formula & space group & system & functional & remark & result \\
\hline
orthorhombic SrCu$_{2}$TiSe$_{4}$ & Ama2, orthorhombic & - & DFT (PBE) & - & mean electron effective mass 1.15 m_e \\
trigonal Sn$_{2}$C$_{3}$Si$_{3}$ & P3m1, trigonal & - & DFT-LDA & - & density of states within about 0.2 eV of the Fermi level 0.213 states/eV per atom \\
rhombohedral ordered Ta$_{0.5}$Nb$_{0.5}$C & R-3m, rhombohedral & - & DFT (PBEsol) & - & volume 11 Å³/atom \\
orthorhombic In$_{2}$AlAsSb$_{2}$ & Imm2, orthorhombic & under biaxial strain of -4.5% in the (001) plane, other dimensions fixed & SevenNet-0 (machine-learned potential) & without LO-TO splitting & highest zone-center phonon frequency 320 cm-1 \\